Calculated properties

Br2 Ga1 I1 in P-1 by DFT (LDA) => electron effective mass 0.75 m0
As1 Ca4 Cs1 P2 in P4/mmm by DFT-r2SCAN => electron effective mass 0.54 m0
In2 S2 Se1 in I41md by DFT-r2SCAN => electron effective mass 0.28 m0
HfSnPtS6 in P3m1 by r2SCAN+rVV10 => electron effective mass 0.53 m0
Sc3In3YN7 in R3m by DFT-HSE06 => electron effective mass 0.66 m0
Bi2 Na1 Rb1 Se4 in C2 by DFT-PBEsol => electron effective mass 0.28 m0
Mg2 P2 Sr1 in I4/mmm by DFT-r2SCAN => electron effective mass 0.30 m0
B2 Mg1 O6 Si1 in R-3 by DFT-PBEsol => electron effective mass 1.30 m0
ScBiOS2 in Ima2 by vdW-DF3-opt1 (remark: doubtful) => electron effective mass 0.24 m0
Sn2Ge2STeSe2 in Pm by rVV10 (remark: doubtful) => electron effective mass 0.28 m0
Be1 S2 Zn1 in Cm by DFT-r2SCAN => electron effective mass 0.40 m0
CdZn2SeTe2 in I-4m2 by TASK => electron effective mass 0.14 m0
Cd1 Ge1 Li2 Se4 in I-42m by DFT-r2SCAN => electron effective mass 0.41 m0
RbBaHgBi in F-43m by WC => electron effective mass 0.16 m0
AlGa3O4F4 in P-6m2 by DFT-r2SCAN => electron effective mass 0.35 m0
Cd5 S1 Se1 Te3 in R3m by DFT-r2SCAN => electron effective mass 0.10 m0
As2 Ba1 Hf1 O8 in P-3 by DFT-r2SCAN => electron effective mass 0.48 m0
Ca2 Sr1 Te3 in P-3m1 by DFT-PBEsol => electron effective mass 0.33 m0
Al1 Ga3 P2 Sb2 in Cmm2 by DFT-PBEsol (remark: doubtful: the gap is so narrow that the bands may be inverted) => electron effective mass 0.06 m0
Au1 Cl1 Cs1 Rb1 in F-43m by DFT-r2SCAN => electron effective mass 0.49 m0
Ba1 O2 S4 Sr5 in Cm by DFT-PBEsol (remark: doubtful) => electron effective mass 0.44 m0
Ge1 O8 Si2 Sn1 in P2/m by SOGGA => electron effective mass 0.30 m0
F6 Ga1 Y1 in R-3 by DFT-r2SCAN => electron effective mass 0.59 m0
Al1 Ga3 Mg2 O8 in R3m by DFT (LDA) => electron effective mass 0.29 m0
Ge1 Mn2 Te4 in I-42m by DFT-r2SCAN (remark: doubtful: it relaxed to a cell whose proportions differ from the given one's by over 8%) => electron effective mass 0.66 m0
Al4 Ba1 S4 Se4 Sr1 in C222 by HSE12s (remark: doubtful) => electron effective mass 0.44 m0
YTaO4 in P4/nbm by LAK => electron effective mass 3.26 m0
Ca1 O8 P2 Zr1 in C2/m by DFT (LDA) => electron effective mass 1.76 m0
Ag2 Hg1 S4 Si1 in I-42m by DFT-r2SCAN => electron effective mass 0.18 m0
Al2Ga3N4P in Imm2 by DFT-HSE06 (remark: doubtful) => electron effective mass 0.25 m0
Li2ZnThTe4 in P2/m by DFT-r2SCAN => electron effective mass 0.43 m0
LaBiO2Te in I4mm by SCAN+rVV10 => electron effective mass 0.18 m0